Computed values

orthorhombic intermetallic Mo$_{2}$CoNi (No. 47), in the Fe$_{2}$CoNi lattice
functional: PW91
density of states within about 0.2 eV of the Fermi level: 0.612 states/eV per atom